compound  symmetry  theory  formation enthalpy [eV per atom]  observed
orthorhombic RbInI2  Pnma  HSE06+D3  -1.05  -
tetragonal La5Rh3  I-4  DFT-r2SCAN  -0.68  -
hausmannite (Mn3O4)  -  r2SCAN+U  -2.06  formation enthalpy = -1386 kJ/mol (298 K)
tetragonal Zr2(BO4)(AsO4)  I-4m2  DFT-r2SCAN  -2.73  -
Ag2Au  Immm  DFT-r2SCAN  -0.07  -
trigonal KZr11N12  P-3m1  DFT-r2SCAN  -1.83  -
tetragonal Ti2GeO6  P4_2/mnm  DFT-r2SCAN  -2.80  -
monoclinic Ni5Ge3  Cm  DFT-r2SCAN  -0.23  -
monoclinic Ca2MgAl3Si3P  Pm  DFT-r2SCAN  -0.53  -
orthorhombic Cs2Te2S  Pnma  r2SCAN+rVV10  -0.96  -
rhombohedral LiNbWO6  R3  DFT-r2SCAN  -2.57  -
delafossite CuScO2  R-3m  DFT-r2SCAN  -2.59  -
trigonal YThO2N  P3m1  DFT-r2SCAN  -3.14  -
cubic LiTaIrAl  F-43m  DFT-HSE06  -0.83  -
monoclinic CuHg3O4  C2/c  r2SCAN+U  -0.50  -
monoclinic AlHF2  C2/c  DFT-r2SCAN  -2.57  -
PtGaSe3  P-3m1  r2SCAN+rVV10  -0.53  -
Be8Al2SiO11(BO3)F  R3m  DFT-r2SCAN  -2.88  -
tetragonal BaZn4Se5  P-4m2  r2SCAN+rVV10  -1.10  -
orthorhombic SrNb2O4  Pbcm  r2SCANh  -2.88  -
triclinic Ba2Ta5Nb10O32  P1  DFT-r2SCAN  -2.96  -
orthorhombic YSc3  Cmcm  DFT-PBEsol  0.02  -
LiZr4N5  I4/m  DFT-r2SCAN  -1.82  -
trigonal SrMg2(PO4)2  P-3  DFT-r2SCAN  -2.94  -
tetragonal Sc2ZrNb2Sn2H8  P4/mmm  DFT-r2SCAN  -0.47  -
cubic NaFe2Rh3O8  P4_332  r2SCAN+U  -1.33  -
orthorhombic Zn2AsI  Pna2_1  r2SCAN+rVV10  -0.38  -
tetragonal HfZnGa2  P4/mmm  DFT-r2SCAN  -0.43  -
tetragonal ordered Al2Ge0.5Si0.5Te  I-42m  r2SCAN+rVV10  -0.21  -
trigonal ordered W0.25Mo0.75As2Te2  P3m1  r2SCAN+rVV10  -0.14  -
monoclinic Mg2NiIrO6  P2_1/c  DFT-r2SCAN  -1.70  -
orthorhombic Fe2Co7Al2B8  Imm2  DFT-r2SCAN  -0.29  -